| Compound | Symmetry | Case | Functional | Remark | Substitution energy [eV] |
|---|---|---|---|---|---|
| A15 Mo3Pt | Pm-3n | Bi substituting for Pt, 1 in 8 | GGA-PBEsol | doubtful | 2.09 |
| orthorhombic Ni1 P1 Ti1 | Pnma | Co at the Ni position (Co_Ni), 1 in 8 | MACE-MPA-0 (machine-learned potential) | - | -0.28 |